First-principles data

According to r2SCAN, an O atom (bonded to 3 In and 1 Zn; 3.06 Å from the defect) at an O vacancy holding one H (charge -1; as H on metal; the missing O was bonded to 1 In, 1 Ga and 2 Zn; nearest metals Ga at 1.9 Å, Zn at 2.1 Å, In at 2.3 Å, Ga at 2.4 Å and Zn at 2.5 Å) in non-crystalline InGaZnO$_4$ formed by cooling at 270 kelvin per picosecond (remark: such values missed their lab check; a learned potential made the glass; metals trap two of the electrons, and in HSE06 such forms are almost never as stable as charge +1) has a ¹⁷O QCC (C_Q) of 3.18 MHz and a quadrupole asymmetry parameter η of 0.33. At the HSE06 on r2SCAN geometries level, an O atom (bonded to 4 Ga; to 3 Ga without the defect; 3.86 Å from the defect) at an O vacancy (charge +2; the missing O was bonded to 3 Ga; nearest metals Ga at 1.7 Å, Ga at 2.0 Å, Ga at 2.0 Å, Ga at 3.0 Å and Ga at 3.5 Å) in amorphous Ga$_2$O$_3$ (a-Ga$_2$O$_3$) (remark: such values missed their lab check; a learned potential made the glass; includes a lasting rearrangement of the glass) shows a ¹⁷O QCC (C_Q) of -3.24 MHz.